Calculated properties

Calculations on the reaction Ru(cymene)(chd)* + O* → Ru(cyclo[C(CH(CH3)2)CHCHC(CH2)CHCH])(chd)* + OH* on Ru(0001) (chd: 1,3-cyclohexadiene, cymene: p-cymene) with rev-vdW-DF2 yield a C-H distance in the transition state (breaking bond) of 1.42 Å, a H-O distance in the transition state (forming bond) of 1.40 Å, a magnitude of the transition state's imaginary frequency (rigid slab) of 1394 cm-1, a net Bader charge on the adsorbate in the transition state of -0.85 e and a zero-point correction to the forward barrier of -0.15 eV.

With rev-vdW-DF2, we obtain for CH3CH2CH* → CH3CH2C* + H* on Mo(110) a C-H distance in the transition state (breaking bond) of 1.48 Å, a magnitude of the transition state's imaginary frequency (rigid slab) of 811 cm-1, a net Bader charge on the adsorbate in the transition state of -0.91 e and a zero-point correction to the forward barrier of -0.08 eV.